α-cristobalite SiO2(101) with 4.9 single silanols per nm², band of the Hf-N stretch of N bonded to two C and Hf (mixed with the rock of CH3 bonded to N; symmetric N-C stretch of CH3 bonded to N; one mode per cell) at the reacting site after the step O-Hf(C5H5)(NMe2)2* → O-HfH(C5H5)(NMe2)* + MeN=CH2 (earlier: HfCp(NMe2)3 binds at O-H and loses NMe2 as HNMe2), 1.6 nm² cell
functional: PBEsol
remark: not checked against measurements; the product may have lower forms; rough, from few k-points
infrared band strength per cell, summed over the two in-plane axes: 10 km/mol